[LDA] InLiO (P4/mmm): formation energy = -1.43 eV/atom
[MACE-MPA-0 (machine-learned potential)] LuTaO₄ (lutetium tantalate) (P1): formation energy = -3.41 eV/atom